First-principles data

- MoVSe2Te2 in No. 6, free-standing 2D crystal, 3 layers: v2-sregTM (remark: doubtful) work function 5.6 eV
- beta-WP2, Zn_W, 1 in 12: vdW-DF-cx density of states within about 0.4 eV of the Fermi energy 0.228 states/eV per atom
- Y3SnTe2 in Immm, I substituting for Te, 25% I: r2SCAN meta-GGA unit cell dimension a 4.419 Å, lattice constant b 6.179 Å, unit cell dimension c 13.26 Å, average nearest-neighbor distance at the 6-coordinate dopant site 3.275 Å, volumetric strain based on volume per atom 1.035 %
- Pt6Ni2Al, (001) film, about 8 Å thick (on the ordered crystal's own axes), with Pd for the outermost Pt: DFT-LDA (remark: doubtful) work function 5.1 eV
- InAl2P2As in P63mc, Si substituting for As, 1 in 8: DD-RSH-CAM (remark: doubtful) calculated width of the largest electronic gap close to EF 0.824 eV, M_tot per cell 0.000 μB, maximum spin magnetic moment on a single atom 0.000 μB
- MoRh7 in No. 225, v_Rh^{0} (next to 2 Mo and 10 Rh), 32-atom cell: r2SCAN meta-GGA density of states within about 0.4 eV of the Fermi energy 1.110 states/eV per atom
- Ti2Ge in No. 140: AM05 density of states within about 0.4 eV of the Fermi energy 0.694 states/eV per atom
- Mg3Cd3Se5Te in No. 156, P_Se (site 5 of 5), 1 in 20: r2SCAN meta-GGA (remark: doubtful: the moment doesn't fit the electron count, so bands are partly filled on this k-mesh) M_tot per cell 0.556 μB, maximum spin magnetic moment on a single atom 0.245 μB
- CaLa4Zn5 in P4/mmm, (110) surface, 10.4 Å film: r2SCAN+rVV10 density of states within about 0.2 eV of the Fermi energy 0.721 states/eV per atom
- W2S3Te in C2/m, sheet, 2 layers: rVV10 hole conductivity effective mass (directional harmonic mean) 0.718 mₑ
- Nb3MoCo8 in No. 156: PBEsol+DMFT largest long-lived d-shell local moment in the paramagnetic state 0.438 μB, largest unscreened (instantaneous) d-shell local moment 1.827 μB
- TiSe2, S substituting for Se in a sheet, 1 in 24: DFT (PBEsol) work function 5.4 eV
- Mg3CdZn3O7 in Cm, neutral O vacancy (site 4 of 7), 28-atom cell: HSE06 hybrid DFT calculated width of the largest electronic gap close to EF 2.566 eV, calculated HOMO-LUMO gap 2.566 eV
- ordered In0.5Ga1.5Se2Te in No. 8, v_Te^{0} (next to 1 Ga and 2 In), 30-atom cell, from the pure elements: PET-MAD-S 1.6 (machine-learned potential) formation energy 1.7 eV
- In2Sb4Se4Te5, Ge_Sb (site 3 of 4) in a sheet, 12.5% Ge: HSE06 hybrid DFT (remark: doubtful: the run may have ended in a false, metastable or unconverged electronic or spin state) calculated width of the largest electronic gap close to EF 0.737 eV
- MnGaGe in No. 129, Pb_Ga, 1 in 8: r2SCAN meta-GGA density of states within about 0.4 eV of the Fermi energy 0.444 states/eV per atom, spin polarisation in the vicinity of the Fermi level -27.21 %, maximum spin magnetic moment on a single atom 3.534 μB
- PtInF6 in No. 2: DFT (PBEsol) (remark: doubtful: the average over energy may be far from the value at the Fermi level itself, and can even change the other way) density of states within about 0.4 eV of the Fermi energy 0.330 states/eV per atom
- (100) Ir8Rh surface in No. 139, 16.2 Å film: DFT (PBEsol) surface energy σ 3.4 J m⁻²
- (110) TiCu8 surface in No. 139, 10.9 Å film: HSE06 hybrid DFT work function 4.3 eV
- YScInAl in No. 216: DFT (PBEsol) bulk modulus B0 71 GPa
- Cr16Si2Al9 in No. 44, middle pair: r2SCAN meta-GGA closest separation of the Si atom pair 3.158 Å
- TiNiGe in Pnma: MACE-MPA-0 (machine-learned potential) formation energy from the elements -0.7 eV per atom
- ordered Cd0.75Zn0.25Te in No. 6, v_Cd^{0} (site 3 of 3), 32-atom cell, from the pure elements: DFT (PBEsol) (remark: doubtful) formation energy 2.4 eV
- ordered GeS0.125Se0.875 in No. 8, Sb_Se (site 1 of 5), 1 in 14: DFT-LDA (remark: doubtful: it includes the strain energy of another functional's geometry) energy of substitution 1.4 eV